{"formula": "α-cristobalite SiO2(101) with 2.4 OSiMe3 and 2.4 OH per nm²", "case": "C atom (in a molecule with no bond to the surface; bonded to O and 2 C; one of 2 alike) of intact adsorbed acetylacetone (enol), coverage 0.61 per nm²", "xc": "r²SCAN on r²SCAN+rVV10 geometries", "remark": "one of several forms of this termination; at best metastable, as a reacted form is lower", "ground-state Bader charge of C [e]": 0.79, "final-state Bader charge of C, including the core-hole charge [e]": -0.32, "number of electrons gained by the adsorbate on core-hole formation from Bader analysis, which overestimates the charge transfer": 0.09, "difference between the highest and lowest initial-state C 1s shifts of like atoms [eV]": 0.20}
{"formula": "β-Si3N4(0001) with 6.0 NH2 and 6.0 NH per nm²", "case": "C atom (in C2H7AlN; bonded to 3 H and C) of the adsorbed product of the step N-AlEt2* + NH3 → N-AlEt(NH2)* + C2H6 (earlier: AlEt3 monomer binds at N-H and loses Et as C2H6), coverage 0.67 per nm²", "xc": "r²SCAN on r²SCAN+rVV10 geometries", "remark": "the product may have lower forms", "ground-state Bader charge of C [e]": -0.04, "final-state Bader charge of C, including the core-hole charge [e]": -1.08, "number of electrons gained by the adsorbate on core-hole formation from Bader analysis, which overestimates the charge transfer": 0.11}
{"formula": "bare Ru(0001)", "case": "C atom (in C12H13Ru; bonded to H and 2 C, and to 2 Ru of the surface; one of 2 alike) of reacted (benzene)(1,3-cyclohexadiene)ruthenium (split into C12H13Ru (on Ru) and H (on Ru)), coverage 0.99 per nm²", "xc": "r²SCAN on r²SCAN+rVV10 geometries", "remark": "other products may be lower", "ground-state Bader charge of C [e]": -0.19, "final-state Bader charge of C, including the core-hole charge [e]": -1.16, "number of electrons gained by the adsorbate on core-hole formation from Bader analysis, which overestimates the charge transfer": 0.89, "difference between the highest and lowest initial-state C 1s shifts of like atoms [eV]": 0.10}
{"formula": "Mo(110) with one threefold-site O atom per two top-layer Mo atoms (2×1 periodicity)", "case": "C atom (in C4H9S; bonded to 3 H and C) of reacted BuSH (split into C4H9S (on Mo) and H (on Mo)), coverage 0.89 per nm²", "xc": "r²SCAN on r²SCAN+rVV10 geometries", "remark": "other products may be lower; the hole is probably overscreened in this small cell", "final-state Bader charge of C, including the core-hole charge [e]": -1.09, "number of electrons gained by the adsorbate on core-hole formation from Bader analysis, which overestimates the charge transfer": 0.31}
{"formula": "bare, unpassivated (-111) surface of the monoclinic polymorph of HfO2", "case": "C atom (bonded to O and 2 C, and to O of the surface) of intact adsorbed acetylacetone (enol), coverage 0.76 per nm²", "xc": "r²SCAN on r²SCAN+rVV10 geometries", "remark": "at best metastable, as a reacted form is lower", "ground-state Bader charge of C [e]": 1.01, "final-state Bader charge of C, including the core-hole charge [e]": -0.06, "number of electrons gained by the adsorbate on core-hole formation from Bader analysis, which overestimates the charge transfer": 0.68}
{"formula": "amorphous Al2O3 with a surface OH density of 7.2 nm⁻²", "case": "C atom (bonded to 3 H and C) of intact adsorbed EtSH, coverage 0.90 per nm²", "xc": "r²SCAN on r²SCAN+rVV10 geometries", "remark": "one small patch, and a learned potential made the glass; the surface is metastable, as it has a lower form", "ground-state Bader charge of C [e]": 0.07, "final-state Bader charge of C, including the core-hole charge [e]": -1.10, "number of electrons gained by the adsorbate on core-hole formation from Bader analysis, which overestimates the charge transfer": 0.08}
{"formula": "adsorbate-free Ir(111)", "case": "C atom (bonded to H and 2 C, and to Ir of the surface; C-C 1.48 to 1.52 Å, C-surface Ir 2.12 Å; one of 3 alike) of intact adsorbed CpH, coverage 0.98 per nm²", "xc": "r²SCAN on r²SCAN+rVV10 geometries", "ground-state Bader charge of C [e]": -0.05, "final-state Bader charge of C, including the core-hole charge [e]": -1.05, "number of electrons gained by the adsorbate on core-hole formation from Bader analysis, which overestimates the charge transfer": 0.88, "difference between the highest and lowest initial-state C 1s shifts of like atoms [eV]": 0.37}
{"formula": "bare Si(100), with buckled dimers (p(2×2))", "case": "C atom (bonded to 3 H and Si; one of 3 alike) of intact adsorbed SiMe3(OMe), coverage 0.85 per nm²", "xc": "r²SCAN on r²SCAN+rVV10 geometries", "remark": "at best metastable, as a reacted form is lower", "ground-state Bader charge of C [e]": -0.79, "final-state Bader charge of C, including the core-hole charge [e]": -1.45, "number of electrons gained by the adsorbate on core-hole formation from Bader analysis, which overestimates the charge transfer": 0.15, "difference between the highest and lowest initial-state C 1s shifts of like atoms [eV]": 0.35}
{"formula": "bare MgO(100)", "case": "C atom (bonded to 3 H and N; one of 8 alike) of intact adsorbed Hf(NMe2)4, coverage 0.71 per nm²", "xc": "r²SCAN on r²SCAN+rVV10 geometries", "ground-state Bader charge of C [e]": 0.35, "final-state Bader charge of C, including the core-hole charge [e]": -0.78, "number of electrons gained by the adsorbate on core-hole formation from Bader analysis, which overestimates the charge transfer": 0.11, "difference between the highest and lowest initial-state C 1s shifts of like atoms [eV]": 0.52}
{"formula": "bare, unpassivated (-111) surface of the monoclinic polymorph of ZrO2", "case": "C atom (bonded to H and 2 C; one of 3 alike) of intact adsorbed pyridine, coverage 0.75 per nm²", "xc": "r²SCAN on r²SCAN+rVV10 geometries", "ground-state Bader charge of C [e]": 0.14, "final-state Bader charge of C, including the core-hole charge [e]": -1.24, "number of electrons gained by the adsorbate on core-hole formation from Bader analysis, which overestimates the charge transfer": 0.14, "difference between the highest and lowest initial-state C 1s shifts of like atoms [eV]": 0.32}
{"formula": "bare RuAl(110) surface", "case": "C atom (in CH3; bonded to 3 H, and to Al and 2 Ru of the surface; one of 2 alike) of reacted InMe3 (split into CH3In (on Al and Ru) and 2 × CH3 (on Al and Ru)), coverage 1.00 per nm²", "xc": "r²SCAN on r²SCAN+rVV10 geometries", "remark": "other products may be lower", "ground-state Bader charge of C [e]": -0.64, "final-state Bader charge of C, including the core-hole charge [e]": -1.30, "number of electrons gained by the adsorbate on core-hole formation from Bader analysis, which overestimates the charge transfer": 0.64}
{"formula": "bare NiAl(110) surface", "case": "C atom (bonded to 3 H and C) of intact adsorbed HNEtMe, coverage 1.08 per nm²", "xc": "r²SCAN on r²SCAN+rVV10 geometries", "remark": "the hole is probably overscreened in this small cell; a charge-transfer final state, so the main line may lie higher", "final-state Bader charge of C, including the core-hole charge [e]": -1.15, "number of electrons gained by the adsorbate on core-hole formation from Bader analysis, which overestimates the charge transfer": 0.47}
{"formula": "single C atom inserted into amorphous WSi2", "case": "in one cell, at the most stable site, with nearby atoms Si 1.87, Si 1.93, Si 1.98, Si 1.99, Si 1.99 Å away", "xc": "r²SCAN", "remark": "a learned potential made the glass", "Bader effective charge of C [e]": -2.80, "approximate partial volume of C [Å^3]": 1.5, "largest shift in a host atom's position (one silicon atom) [Å]": 0.31}